Simulation summary

At the PET-OMat-S+D3(BJ) (machine-learned potential) level, Li2Ti7Nb6O30 in P3 (uniaxial strain ∥ [1-100]: -1.5%) shows a mean atomic volume of 12 A^3/atom.

At the r2SCAN meta-GGA level, Ca5Mg4Al in P4/mmm shows a heat of formation of -0.1 eV atom⁻¹.